When GeH4 on clean GaN(10-10) (coverage 1.01 per nm², reacted: split into GeH3 (on N) and H (on Ga), 1 Ge-H bond opened) is calculated with HSE06-D3//r²SCAN+rVV10 (remark: not checked against measurements; other products may be lower), the reactive adsorption energy E_ads vs. gas-phase adsorbate (more negative = stronger binding) is -2.16 eV. We ran r²SCAN+rVV10 on HBr/β-Si3N4(10-10) (clean surface) (coverage 0.76 per nm², reacted: split into Br (on Si) and H (on N), 1 Br-H bond opened) (remark: not checked against measurements; other products may be lower) and found that its reactive adsorption energy E_ads vs. gas-phase adsorbate (more negative = stronger binding) is -4.21 eV.